Within r²SCAN+rVV10, the reaction Si-O + HCl → Si-Cl + H-O of one molecule with one Si-O bond in amorphous SiOCN with 11% H (modelled as Si40O40N18C10H14) (at one 1.62 Å bond picked as typical, with the attacked Si bonded to 3 O and 1 N, and the leaving O to 2 Si at an angle of 120° to the bond, with the molecule beside it, before it reacts) (remark: the glass is a bond-switching model) is found to have an internuclear distance r between the attacked silicon and the leaving oxygen of 1.62 Å, an internuclear distance r between the attacked silicon and the chlorine of the attacking molecule of 4.21 Å, a distance of the transferred hydrogen atom from the molecule's chlorine atom of 1.30 Å and an internuclear distance r from the migrating H to the leaving-group O of 2.92 Å.